DFT results

Crystal; Case; Method; Remark; Gibbs energy of the second transition state relative to the separated reactants (Si-H breaks, 25 °C) [kJ/mol]
Si(SiH3)3-H + F⁻ (aqueous Si-H cleavage, Si cluster model); no extra explicit waters, [etchant] = 1 mol/L, by an associative mechanism; LC-ωPBE-D3(BJ)/SMD//B3LYP-D4; "this method missed its lab check; no saddle was found, so a constrained structure stands in for it; in ωB97M-V/SMD it lies below a neighboring minimum, so is no barrier from that side; with so few waters the separated reactants lie too high, so the etchant seems too reactive"; 81.1